DFT results

ZB gallium monoarsenide, B_Ga-V_Ga associate, charge -2, spin 1/2, about Cs symmetry, nucleus: As with 4 Ga at 2.45 to 2.48 Å, 3.97 Å from the atom with the most spin, mean of 2 alike by r²SCAN on HSE06 geometries (remark: the isotropic part lacks core polarization; in a test radical the isotropic part was over 25% off the all-electron value) -> isotropic part of the ⁷⁵As hyperfine interaction 27.5 MHz, axial component T of the As-75 hyperfine tensor (A∥ = a_iso + 2T) 17.3 MHz